Q: What does PBEsol give for neutral silver on the yttrium site (site 2 of 2) in Y3Pd12Ag (P4/mmm) (vs. pure elements, 32 atoms/cell)?
A: The ΔEf is 3.44 eV.